| Crystal | Symmetry | Case | Theory | Remark | Result |
|---|---|---|---|---|---|
| ordered AlAs0.4P0.6 | R3m | - | PBEsol | - | mean atomic volume 21.4 Å^3/atom |
| NbVMo | P3m1 | - | SevenNet-l3i5 (machine-learned potential) | without LO-TO splitting | top zone-centre optical mode 213 cm-1 |
| Li2SnI4 | C2/m | - | r2SCAN | - | static dielectric constant ε0 16.9 |
| ordered Ga0.5Al0.5As0.25Sb0.75 | P3m1 | +2% (11-20) biaxial strain, out-of-plane dimension fixed | PET-MAD-S 1.6 (machine-learned potential) | - | lowest optical phonon frequency at Γ (imaginary shown as negative) 43.15 cm-1 |
| ZrRhPt | P6_3/mmc | - | revTPSS | - | D(E) averaged from about 0.2 eV below to about 0.2 eV above EF 0.613 states/eV per atom |
| ordered In0.5Ga1.5S2Te | Cm | - | optPBE-vdW | - | E_form -0.63 eV/atom |
| ordered BaMg0.5Cd0.5ZnSe3 | C2/m | -0.8% (010) biaxial strain | PET-MAD-S 1.6 (machine-learned potential) | - | mean atomic volume 25.4 Å^3/atom |
| In2AlP3 | Cmc21 | - | r2SCAN | - | mean atomic volume 23.8 Å^3/atom |